DFT results

monoclinic hafnium(IV) oxide, W-on-Hf substitution adjacent to a vacant Hf site, charge -3, spin 1/2, about C1 symmetry, nucleus: W with 7 O at 1.81 to 2.31 Å, part of the defect and with the most spin by PBEsol on HSE06 geometries (remark: transition-metal guests' couplings missed their lab check; much of the isotropic part may be the PAW potential's error; the PAW potential made test molecules' isotropic parts too large; the orbital term is left out, and may be large; the isotropic part lacks core polarization) => tungsten-183 isotropic HFCC -114 MHz
HfZrO4 (space group Pc), Al on Hf's site next to W on Hf's site, polar orthorhombic phase, Hf and Zr in alternate (001) planes, charge 0, spin 1/2, about C1 symmetry, nucleus: W with 7 O at 1.89 to 2.29 Å, part of the defect and with the most spin by DFT-HSE06 (remark: transition-metal guests' couplings missed their lab check; much of the isotropic part may be the PAW potential's error; the PAW potential made test molecules' isotropic parts too large; the orbital term is left out, and may be large; the isotropic part lacks core polarization; in a test radical the isotropic part was over 25% off the all-electron value) => tungsten-183 isotropic HFCC -179 MHz